Within DFT-r2SCAN, BaLa2CoO5 (space group P4/mbm, no. 127) is found to have a largest atomic moment of 2.43 μB and a magnetisation of 0.25 T.
The (10-13) surface of Fe3GaSi2 (space group P-3m1) (no spin) was studied in DFT-r2SCAN, where its work function equals 4.75 eV.